First-principles data

DFT-r2SCAN run on AlCuTa (space group P-62m), on the lattice of TaIrAl finished: mean nearest-neighbour (NN) spacing = 2.667 Å, ⟨d⟩ from the Cu site to its 11 NNs = 2.743 Å
r2SCAN+D3(BJ) run on zirconium trisulfide (space group P21/m), +2.25% uniaxial strain along [100], other dimensions held finished: mean nearest-neighbour (NN) spacing = 2.330 Å, shortest Zr–neighbor distance in the first coordination shell = 2.601 Å, longest Zr bond length in the first coordination shell = 2.766 Å